Calculated properties

[HSE] substitutional F on the O site in amorphous In-Ga-O (In:Ga = 1:2), averaged over 4 defect sites whose anion is coordinated to 2 In and 1 Ga, electron chemical potential at the CBM, atomic reservoirs ½F2 and ½O2 (remark: a learned potential made the glass; not checked against measurements; some sites trap no further electrons): E_form, charge state +1 = -0.48 eV
[RPBE//rev-vdW-DF2] CCCHCO adsorbed on Ru(10-11) (remark: the same calculation in rev-vdW-DF2 missed its lab check): formation energy (gas-phase references: CH4, H2O, H2) = 5.88 eV
[r2SCAN+rVV10//rev-vdW-DF2] CH2CCH(ads) on Mo(321) (remark: the same calculation in rev-vdW-DF2 missed its lab check): ΔE_form (ref. CH4(g) and H2(g)) = 1.89 eV
[r2SCAN+rVV10//rev-vdW-DF2] Ir(111)-adsorbed BN(C(CH3)(NCH3))(CH3) (remark: the same calculation in rev-vdW-DF2 missed its lab check): formation energy relative to BH3(g), NH3(g), CH4(g) and H2(g) = 0.59 eV
[r2SCAN+rVV10//rev-vdW-DF2] cyclo[C(CH2CH3)(SiCl)CHCHCHCH] adsorbed on Ni/Si-terminated NiSi(111) (remark: the same calculation in rev-vdW-DF2 missed its lab check; the surface itself rearranges; some starts fell apart, so it may be short-lived): formation energy relative to CH4(g), SiH4(g), HCl(g) and H2(g) = 4.85 eV
[r2SCAN+rVV10//rev-vdW-DF2] CHNH2 adsorbed on Al/Co-terminated CoAl(110) (remark: the same calculation in rev-vdW-DF2 missed its lab check; some starts fell apart, so it may be short-lived; the slab's lower magnetic state isn't used): formation energy (gas-phase references: CH4, NH3, H2) = 0.84 eV
[r²SCAN] interstitial F in amorphous In-Ga-Zn oxide (In:Ga:Zn = 1:1:4), at a site where it rests at charge -1 as a fluoride ion, with F bonded to Zn at 2.01 Å, In at 2.40 Å, Zn at 2.49 Å, In at 2.57 Å, Fermi level at the conduction band minimum, against ½F2 (remark: a learned potential made the glass; not checked against measurements; one site in one model): E_form, charge state -1 = -2.74 eV
[DD-PBE0] interstitial F in amorphous InGaZnO4 (cooled at 3 K/ps), at a site where it rests at charge -1 as a fluoride ion, with F bonded to In at 2.15 Å, In at 2.24 Å, In at 2.29 Å, Fermi level at the conduction band minimum, against ½F2 (remark: a learned potential made the glass; not checked against measurements; one site in one model): E_form, charge state -1 = -3.52 eV
[RPBE//rev-vdW-DF2] Al[CH3CH(CH2)CH3]3Cl adsorbate on the Al-terminated Al3Ta(110) slab (remark: the same calculation in rev-vdW-DF2 missed its lab check): formation energy relative to Al(s), CH4(g), HCl(g) and H2(g) = 8.47 eV
[DD-PBE0] interstitially incorporated H2 molecule in amorphous indium-zinc oxide (In:Zn molar ratio of 2:1), mean for sites next to voids, Fermi energy at the conduction band edge, with respect to gaseous H2 (remark: a learned potential made the glass; not checked against measurements): formation energy (charge 0, where H2 splits as it settles) = -0.20 eV, ΔEf of undissociated H2 in the 0 charge state = 0.35 eV
[HSE] substitutional F on the O site in amorphous Ga-Zn-O (Ga:Zn = 1:2), O site originally coordinated by Ga (1.92 Å) and three Zn (1.96, 1.99, 2.09 Å), EF at the CBM, referenced to ½F2 and ½O2 (remark: a learned potential made the glass; not checked against measurements; one site in one model; includes a lasting rearrangement of the glass): E_form, charge state +1 = -0.65 eV
[r2SCAN+rVV10//rev-vdW-DF2] Si atom adsorbed on the W(110) surface (remark: the same calculation in rev-vdW-DF2 missed its lab check): ΔE_form (ref. SiH4(g) and H2(g)) = -1.42 eV
[HISS] F interstitial in amorphous In-Ga-Zn-O (In:Ga:Zn = 5:1:3), site of a twofold-coordinated fluoride anion at charge -1, F–Ga and F–In distances of 1.99 and 2.21 Å respectively, Fermi energy at the conduction band edge, with respect to ½F2 (remark: a learned potential made the glass; not checked against measurements; one site in one model): E_form, charge state -1 = -3.55 eV
[optB88-vdW//rev-vdW-DF2] SiCl3 adspecies on the Si termination of TaSi2(10-12) (remark: the same calculation in rev-vdW-DF2 missed its lab check): formation energy (gas-phase references: HCl, SiH4, H2) = -3.39 eV
[r2SCAN+rVV10//rev-vdW-DF2] SiClI on Si-terminated h-MoSi2(10-11) (remark: the same calculation in rev-vdW-DF2 missed its lab check; the surface itself rearranges): formation energy relative to HCl(g), SiH4(g), HI(g) and H2(g) = -2.80 eV
[optB88-vdW//rev-vdW-DF2] CH3CH(CH3)NC(CH3)O(ads) on Co(0001) (remark: the same calculation in rev-vdW-DF2 missed its lab check): formation energy relative to CH4(g), H2O(g), NH3(g) and H2(g) = 3.07 eV
[HISS] F on O's site in amorphous Ga2O3, at an O site originally bonded to Ga at 1.83 Å, Ga at 1.90 Å, Ga at 1.93 Å, Fermi level at the conduction band minimum, against ½F2 and ½O2 (remark: a learned potential made the glass; not checked against measurements; one site in one model): E_form, charge state +1 = 1.05 eV
[RPBE//rev-vdW-DF2] adsorbed N atom on IrAl(110) with mixed Al–Ir termination (remark: the same calculation in rev-vdW-DF2 missed its lab check): ΔE_form (ref. NH3(g) and H2(g)) = 1.41 eV
[r2SCAN+rVV10//rev-vdW-DF2] RhI(ads) on Rh(111) (remark: the same calculation in rev-vdW-DF2 missed its lab check; the slab's lower magnetic state isn't used): ΔEf (vs. Rh(s), HI(g), H2(g)) = -0.94 eV
[HSE06 (relaxed in HSE06)] O interstitial in amorphous In-Zn-O (In:Zn = 1:1), site mean, EF set to the CBM, μ = ½E(O2) (remark: a learned potential made the glass; not checked against measurements, and a related check on crystals missed): E_form, charge state -1 = 0.62 eV, E_form, charge state -2 = -0.36 eV
[RPBE//rev-vdW-DF2] COOH adspecies on the Al termination of RuAl(100) (remark: the same calculation in rev-vdW-DF2 missed its lab check): formation energy (gas-phase references: H2O, CH4, H2) = 1.43 eV
[optB88-vdW//rev-vdW-DF2] Ti(N(CH3)2) adsorbed on Si-terminated TiSi(210) (axes b < c < a) (remark: the same calculation in rev-vdW-DF2 missed its lab check): formation energy relative to Ti(s), CH4(g), NH3(g) and H2(g) = 1.18 eV
[RPBE//rev-vdW-DF2] CH3CCHCCH adspecies on the Si termination of NiSi2(111) (remark: the same calculation in rev-vdW-DF2 missed its lab check): ΔE_form (ref. CH4(g) and H2(g)) = 6.94 eV
[HSE] H interstitial in amorphous In-Ga-Zn-O (In:Ga:Zn = 2:3:1), 9-site average, 1 In and 1 Ga neighboring the hydroxyl O, EF = EC, ½H2 reference (remark: a learned potential made the glass; not checked against measurements): E_form, charge state +1 = -0.72 eV